DFT results

Compound	System	Theory	Remark	Result
bare Cu(111) surface	ordered monolayer of the thiol C11H24S (R-SH → RS* + ½ H2, R = undecyl), 4.55 molecules per nm², 1 per cell	r2SCAN+rVV10 on rev-vdW-DF2 geometries	not checked against measurements	φ (uncoated substrate) 4.96 eV
aqueous [AuI(H2O)]	linear, singlet	ωB97M-V/SMD//B3LYP-D4 with 12 explicit outer waters	-	Σq_IAO(outer H2O) 0.14 e
Me2NH/Pd(111) (clean surface)	coverage 0.95 per nm², intact	r2SCAN+rVV10	-	shortest N-Pd bond length between adsorbate and surface 2.14 Å; largest Δr(C–N) upon adsorption 0.021 Å
amorphous SiO$_2$ with 4.1 OH/nm²	reaction CF3C2H4SH → C3H4F3S* + H* (by S-H scission, opening one of the surface's Si-O bonds), 1.45 nm² cell	optB88-vdW//r2SCAN+rVV10	r2SCAN+rVV10 missed its lab check on barriers; a lower path may exist; one patch of a glass that a learned potential made; the slab has a lower form	energy barrier with respect to the adsorbed state 1.61 eV; transition-state energy referenced to the reactants at infinite separation 0.66 eV